Compound & Space group & experiment & Theory & Result \\
\hline
corundum-type Co$_2$O$_3$ & - & Co2O3 (spinel type): static permittivity 9.6 & r²SCAN & low-frequency dielectric constant 13.7 \\
CaS2 & I4/mcm & - & r²SCAN+D3 & theoretical smallest valence-to-conduction band separation at the same k-point 2.43 eV \\
LiTh3AsO5 & P4/nmm & - & HSE & theoretical electronic band gap 1.20 eV \\
TiNbSbO$_6$ & C2 & - & r²SCAN & theoretical Kane energy at the minimum direct band gap 0.47 eV \\